Simulation summary

Compound; Space group; Case; Functional; Remark; Result
non-crystalline InGaZnO4 formed by cooling at 3 kelvin per picosecond; -; "O atom (bonded to 1 In, 1 Ga and 2 Zn; 3.09 Å from the defect) at an O vacancy holding two H (charge 0; as two H on metals; the missing O was bonded to 1 In, 1 Ga and 2 Zn; nearest metals Ga at 1.9 Å, Zn at 2.2 Å, In at 2.4 Å, Zn at 2.5 Å and Ga at 3.5 Å)"; HSE06 on r2SCAN geometries; "such values missed their lab check; a learned potential made the glass"; ¹⁷O quadrupole coupling constant (C_Q) 2.53 MHz
gaseous WBr5; -; name: tungsten pentabromide; ωB97M-V//ωB97X-D3(BJ); -; "energy change on structural relaxation of the cation after vertical ionization -0.09 eV; E(anion, optimized) − E(anion, neutral geometry) -0.26 eV"
amorphous Ga-Zn oxide (Ga:Zn = 5:1); -; "Ga atom (bonded to 5 O; 3.45 Å from the defect) at interstitial H (charge -1; as a hydroxyl; nearest metals Ga at 2.6 Å, Zn at 2.7 Å, Ga at 3.1 Å, Ga at 3.2 Å and Ga at 3.3 Å)"; LAK on r2SCAN geometries; "such values missed their lab check; a learned potential made the glass; metals trap two of the electrons, and in HSE06 such forms are almost never as stable as charge +1; includes a lasting rearrangement of the glass"; C_Q(⁷¹Ga) -12.1 MHz
SiH transfer from adsorbed cyclo[CH(SiH)CHCHCHCH] to the Si-terminated PtSi(011) surface (indexed with b < a < c) to leave adsorbed Cp; -; -; harmonic transition-state theory on r2SCAN+rVV10//rev-vdW-DF2; the same calculation in rev-vdW-DF2 missed its lab check on barriers; "log10 k_fwd (s⁻¹) at 200 °C 4.2; log10 k_fwd (s⁻¹) at 300 °C 5.9; log10 k_fwd (s⁻¹) at 400 °C 7.1; log10 k_b (s⁻¹ per site, unit coverages) at 300 °C 8.8"
MoAl4; Cm; r2SCAN structure, axes c < a < b; PBEsol + Boltzmann transport with a constant mean free path; not checked against measurements; "relative resistivity change in a transverse magnetic field (orbital effect, averaged over three axes, B times mean free path of 100 T nm) 1.3 %; relative resistivity change in a transverse magnetic field (orbital effect, averaged over three axes, B times mean free path of 1000 T nm) 42 %; orbital Δρ_∥/ρ_0 averaged over three axes at Bℓ = 100 T·nm 0.47 %; orbital Δρ_∥/ρ_0 averaged over three axes at Bℓ = 1000 T·nm 14 %"
monoclinic HfO2; P21/c; Al on Hf's site next to F on O's site, charge +1, spin 1/2, on the O site with 3 Hf at a mean 2.08 Å, about C1 symmetry, nucleus: Hf with 7 O at 2.04 to 2.21 Å, 2.21 Å from the atom with the most spin; r2SCAN on HSE06 geometries; "a lower, rearranged state exists; the isotropic part lacks core polarization"; "A_iso(¹⁷⁷Hf) -14.3 MHz; b(¹⁷⁷Hf) in A∥ = a + 2b 0.54 MHz"
CoSi2 film grown by thermal ALD from sequential Co2(CO)8 and SiH2I2 exposures, in that order, on Si-terminated CoSi2(111); -; doses: 10 Pa for 2 s then 100 Pa for 10 s, with 5 s purges; a mean-field microkinetic model on rev-vdW-DF2 (worse than guessing on published processes); "this model missed its lab check; growth from the precursor alone may be false; the model has no sink for the precursor's carbon, so any that stays limits growth; no growth of CoSi2, with solid SiC favoured; that may be false, as this functional puts deposition too far uphill"; "net growth per cycle of cobalt at a deposition temperature of 100 °C 0.00 atoms/nm²; net growth per cycle of silicon at a deposition temperature of 100 °C 0.00 atoms/nm²; net growth per cycle of cobalt at a deposition temperature of 200 °C 0.00 atoms/nm²; net growth per cycle of silicon at a deposition temperature of 200 °C 0.00 atoms/nm²"
Si dangling bond (backed by three Si) near the interface of HfO2/SiO2 on Si(001) (model 2); -; 0.8 Å inside the Si from interface 1, where its top (001) surface meets SiO2; HSE06 hybrid DFT; "one site in one model; this method failed its lab check"; "thermodynamic transition level ε(+1/0) relative to the Si valence band maximum 0.05 eV; E_c − E(+1/0), Si 1.07 eV; (+1/0) charge transition level above the VBM of amorphous SiO2 4.02 eV; conduction band minimum of amorphous SiO2 minus the (+1/0) charge transition level 3.46 eV; (+1/0) charge transition level above the VBM of amorphous HfO2 3.38 eV; conduction band minimum of amorphous HfO2 minus the (+1/0) charge transition level 2.18 eV"